First-principles data

At the r²SCAN level, an O atom (bonded to 2 In and 2 Zn; 2.98 Å from the defect) at an O vacancy holding two H (charge 0; as two H on metals; the missing O was bonded to 2 In, 1 Ga and 1 Zn; nearest metals Zn at 2.0 Å, Ga at 2.4 Å, In at 2.5 Å, In at 2.5 Å and Ga at 3.3 Å) in low-density a-InGaZnO4 (ρ = 4.75 g/cm³) (remark: not checked against measurements; a learned potential made the glass; with the core hole its sign may differ) shows an O 1s XPS binding energy shift (initial-state approximation) referenced to the mean of all O sites in the defect-free film of -0.07 eV and a defect-induced initial-state shift in the O 1s binding energy of the same atom of 0.13 eV.

According to r²SCAN, an O atom (bonded to 3 In and 1 Zn; 3.56 Å from the defect) at interstitial H (charge -1; as a hydroxyl; nearest metals In at 2.5 Å, Zn at 2.6 Å, In at 2.7 Å, In at 2.7 Å and In at 3.0 Å) in amorphous oxide with a metal composition of In:Ga:Zn = 4:1:1 (remark: not checked against measurements; a learned potential made the glass; it may ionize in a larger cell; metals trap two of the electrons, and in HSE06 such forms are almost never as stable as charge +1; without the cell's charged background, about 0.2 eV higher per unit of positive charge; with the core hole its sign may differ) has an O 1s XPS binding energy shift (initial-state approximation) referenced to the mean of all O sites in the defect-free film of -0.10 eV and a defect-induced initial-state shift in the O 1s binding energy of the same atom of -0.17 eV.

At the r²SCAN level, an O atom (bonded to 4 Zn; 2.90 Å from the defect) at an O vacancy (charge 0; the missing O was bonded to 2 Ga and 1 Zn; nearest metals Ga at 1.3 Å, Ga at 1.3 Å, Zn at 3.0 Å, Zn at 3.0 Å and Zn at 3.5 Å) in amorphous In-Ga-Zn oxide (In:Ga:Zn = 1:3:6) (remark: not checked against measurements; a learned potential made the glass; includes a lasting rearrangement of the glass; with the core hole its sign may differ) shows an O 1s XPS binding energy shift (initial-state approximation) referenced to the mean of all O sites in the defect-free film of -0.23 eV and a defect-induced initial-state shift in the O 1s binding energy of the same atom of -0.19 eV.

According to r²SCAN, an O atom (bonded to 3 Ga; 2.40 Å from the defect) at interstitial H (charge -1; as H on metal; nearest metals Ga at 1.5 Å, Ga at 2.0 Å, Ga at 3.2 Å, Zn at 3.3 Å and Ga at 3.6 Å) in amorphous gallium zinc oxide with an atomic Ga:Zn ratio of 5:1 (remark: not checked against measurements; a learned potential made the glass; usually not the lowest form at this charge; includes a lasting rearrangement of the glass; without the cell's charged background, about 0.2 eV higher per unit of positive charge; with the core hole its sign may differ) has an O 1s XPS binding energy shift (initial-state approximation) referenced to the mean of all O sites in the defect-free film of 0.30 eV and a defect-induced initial-state shift in the O 1s binding energy of the same atom of -0.42 eV.

According to r²SCAN, an O atom (bonded to 2 In and 2 Ga; 2.41 Å from the defect) at an O vacancy holding one H (charge -1; as H on metal; the missing O was bonded to 2 In and 1 Ga; nearest metals Ga at 1.5 Å, In at 2.0 Å, In at 2.4 Å, Ga at 3.0 Å and Ga at 3.4 Å) in amorphous In-Ga oxide (In:Ga = 1:2) (remark: not checked against measurements; a learned potential made the glass; metals trap two of the electrons, and in HSE06 such forms are almost never as stable as charge +1; without the cell's charged background, about 0.2 eV higher per unit of positive charge; with the core hole its sign may differ) has an O 1s XPS binding energy shift (initial-state approximation) referenced to the mean of all O sites in the defect-free film of -0.29 eV and a defect-induced initial-state shift in the O 1s binding energy of the same atom of -0.16 eV.

At the r²SCAN level, an O atom (bonded to 1 In and 2 Zn; 3.11 Å from the defect) at an O vacancy holding one H (charge +1; as H on metal; the missing O was bonded to 3 In; nearest metals In at 2.1 Å, In at 2.1 Å, In at 2.6 Å, In at 3.3 Å and Zn at 3.5 Å) in amorphous In-Ga-Zn oxide (In:Ga:Zn = 2:1:2) (remark: not checked against measurements; a learned potential made the glass; without the cell's charged background, about 0.2 eV higher per unit of positive charge; with the core hole its sign may differ) shows an O 1s XPS binding energy shift (initial-state approximation) referenced to the mean of all O sites in the defect-free film of -0.08 eV and a defect-induced initial-state shift in the O 1s binding energy of the same atom of 0.05 eV.

According to r²SCAN, an O atom (bonded to 2 In and 2 Zn; 2.33 Å from the defect) at interstitial H (charge +1; as a hydroxyl; nearest metals Zn at 2.5 Å, In at 2.6 Å, In at 2.6 Å, Zn at 2.6 Å and Zn at 2.9 Å) in amorphous indium zinc oxide with an atomic In:Zn ratio of 1:1 (remark: not checked against measurements; a learned potential made the glass; includes a lasting rearrangement of the glass; without the cell's charged background, about 0.2 eV higher per unit of positive charge; with the core hole its sign may differ) has an O 1s XPS binding energy shift (initial-state approximation) referenced to the mean of all O sites in the defect-free film of -0.07 eV and a defect-induced initial-state shift in the O 1s binding energy of the same atom of 0.04 eV.

According to r²SCAN, an O atom (neighbours In at 2.02 Å (which has 4 O), In at 2.06 Å (6 O), In at 2.10 Å (5 O); 2.45 Å from the defect) at an O vacancy holding one H (charge +1; as H on metal; the missing O was bonded to 4 In; nearest metals In at 2.0 Å, In at 2.5 Å, In at 2.6 Å, In at 3.0 Å and In at 3.7 Å) in amorphous In2O3 (remark: not checked against measurements; a learned potential made the glass; without the cell's charged background, about 0.2 eV higher per unit of positive charge; with the core hole its sign may differ) has an O 1s XPS binding energy shift (initial-state approximation) referenced to the mean of all O sites in the defect-free film of 0.28 eV and a defect-induced initial-state shift in the O 1s binding energy of the same atom of 0.38 eV.

At the r²SCAN level, an O atom (bonded to 1 In, 2 Ga and 1 Zn; 3.29 Å from the defect) at interstitial H (charge -1; as a hydroxyl; nearest metals Ga at 2.6 Å, In at 2.6 Å, Ga at 2.6 Å, In at 2.7 Å and Ga at 3.1 Å) in amorphous oxide with a metal composition of In:Ga:Zn = 2:2:1 (remark: not checked against measurements; a learned potential made the glass; it may ionize in a larger cell; metals trap two of the electrons, and in HSE06 such forms are almost never as stable as charge +1; without the cell's charged background, about 0.2 eV higher per unit of positive charge; with the core hole its sign may differ) shows an O 1s XPS binding energy shift (initial-state approximation) referenced to the mean of all O sites in the defect-free film of 0.43 eV and a defect-induced initial-state shift in the O 1s binding energy of the same atom of 0.35 eV.

According to r²SCAN, an O atom (neighbours Ga at 1.84 Å (which has 5 O), Ga at 1.93 Å (6 O), Ga at 2.12 Å (5 O), Ga at 2.15 Å (5 O)) in a-Ga2O3 (defect-free, melt-quenched sample 1) (remark: not checked against measurements; a learned potential made the glass) has an O 1s XPS binding energy shift (initial-state approximation) referenced to the mean of all O sites in the defect-free film of -0.14 eV.

According to r²SCAN, an O vacancy holding one H (charge +1) in amorphous oxide with a metal composition of In:Ga:Zn = 1:1:4 (remark: not checked against measurements; a learned potential made the glass; without the cell's charged background, about 0.2 eV higher per unit of positive charge; with the core hole its sign may differ; some sites include a lasting rearrangement of the glass) has an initial-state O 1s binding energy shift (averaged over O atoms within 4 Å of the defect, relative to the same atoms in the defect-free structure, mean of 12 sites) of 0.13 eV, an initial-state O 1s BE shift (avg. over O within 4 Å of the defect vs. same atoms without it, min. of 12 sites) of 0.03 eV and an O 1s core-level shift ΔEB in the initial-state approximation, averaged over all O within 4 Å of the defect and referenced to those atoms without the defect (highest value among 12 sites) of 0.24 eV.

At the r²SCAN level, an O atom (bonded to 2 In and 2 Ga; 3.03 Å from the defect) at an O vacancy holding one H (charge -1; as H on metal; the missing O was bonded to 2 In and 1 Ga; nearest metals Ga at 1.7 Å, In at 2.1 Å, Zn at 2.7 Å, In at 3.4 Å and Zn at 3.5 Å) in amorphous In-Ga-Zn oxide (In:Ga:Zn = 4:2:3) (remark: not checked against measurements; a learned potential made the glass; it may ionize in a larger cell; metals trap two of the electrons, and in HSE06 such forms are almost never as stable as charge +1; includes a lasting rearrangement of the glass; without the cell's charged background, about 0.2 eV higher per unit of positive charge; with the core hole its sign may differ) shows an O 1s XPS binding energy shift (initial-state approximation) referenced to the mean of all O sites in the defect-free film of 0.48 eV and a defect-induced initial-state shift in the O 1s binding energy of the same atom of -0.12 eV.

According to r²SCAN, an O atom (bonded to 2 In and 1 Ga; to 3 In and 1 Ga without the defect; 2.89 Å from the defect) at interstitial H (charge +1; as a hydroxyl; nearest metals In at 2.6 Å, In at 2.7 Å, Ga at 2.9 Å, In at 3.0 Å and Ga at 3.1 Å) in amorphous In-Ga-Zn oxide (In:Ga:Zn = 3:1:2) (remark: not checked against measurements; a learned potential made the glass; without the cell's charged background, about 0.2 eV higher per unit of positive charge; with the core hole its sign may differ) has an O 1s XPS binding energy shift (initial-state approximation) referenced to the mean of all O sites in the defect-free film of -0.01 eV and a defect-induced initial-state shift in the O 1s binding energy of the same atom of 0.14 eV.

According to r²SCAN, an O atom (of a hydroxyl; neighbours In at 2.12 Å (which has 7 O), In at 2.18 Å (6 O); H at 0.992 Å; 0.99 Å from the defect) at interstitial H (charge +1; as a hydroxyl; nearest metals In at 2.4 Å, In at 2.8 Å, Zn at 2.8 Å, In at 2.8 Å and In at 2.9 Å) in amorphous oxide with a metal composition of In:Ga:Zn = 3:1:1 (remark: not checked against measurements; a learned potential made the glass; without the cell's charged background, about 0.2 eV higher per unit of positive charge; with the core hole its sign may differ) has an O 1s XPS binding energy shift (initial-state approximation) referenced to the mean of all O sites in the defect-free film of 0.46 eV and a defect-induced initial-state shift in the O 1s binding energy of the same atom of 0.99 eV.

At the r²SCAN level, an O atom (bonded to 3 Ga; 2.77 Å from the defect) at interstitial H (charge -1; as a hydroxyl; nearest metals Ga at 2.6 Å, Ga at 2.6 Å, In at 2.8 Å, Ga at 3.1 Å and Ga at 3.1 Å) in amorphous In-Ga oxide (In:Ga = 1:5) (remark: not checked against measurements; a learned potential made the glass; metals trap two of the electrons, and in HSE06 such forms are almost never as stable as charge +1; without the cell's charged background, about 0.2 eV higher per unit of positive charge; with the core hole its sign may differ) shows an O 1s XPS binding energy shift (initial-state approximation) referenced to the mean of all O sites in the defect-free film of -0.17 eV and a defect-induced initial-state shift in the O 1s binding energy of the same atom of 0.09 eV.

According to r²SCAN, an O atom (bonded to 1 In and 2 Zn; 3.33 Å from the defect) at an O vacancy (charge +2; the missing O was bonded to 1 In and 2 Ga; nearest metals Ga at 2.2 Å, In at 2.6 Å, Ga at 3.0 Å, Zn at 3.4 Å and In at 3.5 Å) in amorphous In-Ga-Zn oxide (In:Ga:Zn = 1:3:2) (remark: not checked against measurements; a learned potential made the glass; includes a lasting rearrangement of the glass; without the cell's charged background, about 0.2 eV higher per unit of positive charge; with the core hole its sign may differ) has an O 1s XPS binding energy shift (initial-state approximation) referenced to the mean of all O sites in the defect-free film of -0.51 eV and a defect-induced initial-state shift in the O 1s binding energy of the same atom of 0.10 eV.